First-principles data

## gas-phase abstraction Ir(MeCp)(cod) + OH → Ir(cyclo[C(CH2)CHCHCHCH])(cod) + H2O, cod: 1,5-cyclooctadiene
ωB97X-D3(BJ) results
C-H distance (reacting bond in the first reactant): 1.10 Å
C-H Mayer bond order (reacting bond in the first reactant): 0.96
Hirshfeld charge on the Ir in the first reactant: 0.19 e
Hirshfeld charge on the C at the reaction site in the first reactant: -0.11 e

## transition state of the gas-phase abstraction Si(CH3)3(N(CH3)2) + CH3 → Si(CH2)(CH3)2(N(CH3)2) + CH4, on the S = 1/2 spin surface
ωB97X-D3(BJ) results
C-H distance (breaking bond): 1.31 Å
C-H Mayer bond order (breaking bond): 0.52
C-H distance (forming bond): 1.38 Å
C-H Mayer bond order (forming bond): 0.51

## reactant complex of the gas-phase abstraction Ru(EtCp)2 + OH → Ru(cyclo[C(CH2CH2)CHCHCHCH])(EtCp) + H2O, in the doublet electronic state
ωB97X-D3(BJ) results
C-H distance (bond that the reaction breaks): 1.10 Å
C-H Mayer bond order (bond that the reaction breaks): 0.96
O-H distance (bond that the reaction forms): 2.70 Å
O-H Mayer bond order (bond that the reaction forms): 0.00

## gaseous CH, name: methylidyne
ωB97X-D3(BJ) results
C-H distance: 1.124 Å

## product complex for Si(CH3)3(OCH3) + Si(O)(OSiH3)3 → Si(CH3)3(OCH2) + Si(OH)(OSiH3)3 in the gas phase, doublet; second reactant: a molecular model of a non-bridging oxygen, which is an Si-O radical; surface modeled: silica
ωB97X-D3(BJ) results
C-H distance (bond that the reaction breaks): 2.13 Å
C-H Mayer bond order (bond that the reaction breaks): 0.13
O-H distance (bond that the reaction forms): 0.97 Å
O-H Mayer bond order (bond that the reaction forms): 0.89

## the transition state of the gas-phase reaction SiCl3(CH2CH2CH3) + Si(O)(OSiH3)3 → SiCl3(CH2CHCH3) + Si(OH)(OSiH3)3, doublet path; second reactant: a molecular model of a non-bridging oxygen, which is an Si-O radical; surface modeled: silica
ωB97X-D3(BJ) results
C-H distance (breaking bond): 1.15 Å
C-H Mayer bond order (breaking bond): 0.77
O-H distance (forming bond): 1.55 Å
O-H Mayer bond order (forming bond): 0.17

## the reactant complex of the gas-phase abstraction Pt(CH3)2(cod) + CH3 → Pt(cyclo[CH2CH2CHCHCH2CHCHCH])(CH3)2 + CH4, doublet; cod: 1,5-cyclooctadiene
ωB97X-D3(BJ) results
C-H distance (bond that the reaction breaks): 1.10 Å
C-H Mayer bond order (bond that the reaction breaks): 0.93
C-H distance (bond that the reaction forms): 2.83 Å
C-H Mayer bond order (bond that the reaction forms): 0.00

## transition state of the gas-phase abstraction Cu(iPr-amd) + Cl → Cu(CH3CH(CH3)NC(CH3)NC(CH3)CH3) + HCl, doublet path; iPr-amd: N,N'-diisopropylacetamidinate
ωB97X-D3(BJ) results
C-H distance (breaking bond): 2.28 Å
C-H Mayer bond order (breaking bond): 0.06
Cl-H distance (forming bond): 1.32 Å
Cl-H Mayer bond order (forming bond): 0.81

## gaseous CHI3⁻, doublet, anion of: triiodomethane
ωB97X-D3(BJ) results
C-H distance: 1.086 Å
shortest C-I distance (center to ligand): 2.113 Å
longest C-I distance (center to ligand): 2.718 Å
smallest H-C-I angle: 96 degrees
largest H-C-I angle: 108 degrees
smallest I-C-I angle: 113 degrees

## gas-phase abstraction Rh(MeCp)(chd) + H → Rh(cyclo[C(CH2)CHCHCHCH])(chd) + H2, chd: 1,3-cyclohexadiene
ωB97X-D3(BJ) results
C-H distance (reacting bond in the first reactant): 1.10 Å
C-H Mayer bond order (reacting bond in the first reactant): 0.96
Hirshfeld charge on the Rh in the first reactant: 0.33 e
Hirshfeld charge on the C at the reaction site in the first reactant: -0.11 e

## gaseous CHBrI2⁻, doublet, anion of: bromodiiodomethane
ωB97X-D3(BJ) results
C-H distance: 1.084 Å
C-Br distance: 1.917 Å
shortest C-I distance (center to ligand): 2.109 Å
longest C-I distance (center to ligand): 2.770 Å
Br-C-H angle: 109 degrees
smallest Br-C-I angle: 113 degrees

## gas-phase abstraction Ir(EtCp)(chd) + H → Ir(cyclo[CH2CHCHCHCHCH])(EtCp) + H2, chd: 1,3-cyclohexadiene
ωB97X-D3(BJ) results
C-H distance (reacting bond in the first reactant): 1.11 Å
C-H Mayer bond order (reacting bond in the first reactant): 0.93
Hirshfeld charge on the Ir in the first reactant: 0.15 e
Hirshfeld charge on the C at the reaction site in the first reactant: -0.08 e

## transition state of the gas-phase abstraction Ir(MeCp)(chd) + NH2 → Ir(cyclo[CH2CHCHCHCHCH])(MeCp) + NH3, doublet path; chd: 1,3-cyclohexadiene
ωB97X-D3(BJ) results
C-H distance (breaking bond): 1.26 Å
C-H Mayer bond order (breaking bond): 0.61
N-H distance (forming bond): 1.35 Å
N-H Mayer bond order (forming bond): 0.45

## the product complex of the gas-phase abstraction AlH(CH3)2 + NH2 → AlH(CH2)(CH3) + NH3, doublet
ωB97X-D3(BJ) results
C-H distance (bond that the reaction breaks): 3.26 Å
C-H Mayer bond order (bond that the reaction breaks): 0.00
N-H distance (bond that the reaction forms): 1.02 Å
N-H Mayer bond order (bond that the reaction forms): 0.97

## gaseous CHI, name: iodomethylene
ωB97X-D3(BJ) results
remark: a ground state's spin is unsure
C-H distance: 1.105 Å
C-I distance: 2.032 Å
H-C-I angle: 105 degrees

## reactant complex of the gas-phase oxidative addition Ru(tmm)(CO)2 + CH4 → RuH(CH3)(tmm)(CO)2, singlet; tmm: trimethylenemethane
ωB97X-D3(BJ) results
C-H distance (bond that the reaction breaks): 1.13 Å
C-H Mayer bond order (bond that the reaction breaks): 0.86
Ru-C distance (bond that the reaction forms): 2.66 Å
Ru-C Mayer bond order (bond that the reaction forms): 0.20
Ru-H distance (bond that the reaction forms): 1.98 Å
Ru-H Mayer bond order (bond that the reaction forms): 0.13